Compound & Symmetry & Theory & Result \\
\hline
AlBa$_{2}$MgPd$_{2}$ & Ibam & r2SCAN+rVV10 & interband ε2 (0.5 eV) 69; interband ε2 (0.75 eV) 34; interband ε2 (1 eV) 27; interband ε2 (1.25 eV) 29; interband ε2 (1.5 eV) 25; interband ε2 (2 eV) 11 \\
Fe$_{2}$Ge$_{3}$Mo & Pmc2$_{1}$ & r2SCAN & mean Bader basin volume (Mo) 15.4 Å³; mean Bader basin volume (Fe) 12.0 Å³; mean Bader basin volume (Ge) 16.0 Å³ \\
Li$_{2}$O$_{2}$ & R3m & r2SCAN & electron mass (in the ab plane) 2.5 m_e; electron mass (along c) 0.39 m_e \\
K3RaI4 & P63/mmc & r2SCAN+rVV10 & states at Fermi level with spin-orbit coupling 0.03 per eV per atom \\
CsCu$_{2}$H$_{3}$ & Cmcm & r2SCAN & formation energy -0.10 eV per atom \\
F$_{12}$Fe$_{3}$SrTl$_{2}$ & C2/m & r2SCAN+U & volume 15.5 Å³ per atom \\
AlFe$_{2}$O$_{4}$ & P4$_{1}$22 & r2SCAN+U & bulk modulus 190 GPa \\
Ca$_{4}$PdPt$_{3}$ & P4/mmm & r2SCAN & bulk modulus 75 GPa \\